Calculated properties

Al2Nb (No. 139) by PET-OMAD-S (machine-learned potential) -> wavenumber of the lowest-lying optical phonon at the Brillouin zone centre (negative if imaginary) 242.3 cm-1
GaAs (No. 186), in the unit cell of InAs by MACE-MPA-0 (machine-learned potential) -> wavenumber of the lowest-lying optical phonon at the Brillouin zone centre (negative if imaginary) 68.70 cm-1
InNi2Ag (No. 216) by MACE-MPA-0 (machine-learned potential) -> wavenumber of the lowest-lying optical phonon at the Brillouin zone centre (negative if imaginary) 103.7 cm-1
InAl2P2As (P3m1) by GFN1-xTB (tight binding) -> wavenumber of the lowest-lying optical phonon at the Brillouin zone centre (negative if imaginary) 32.64 cm-1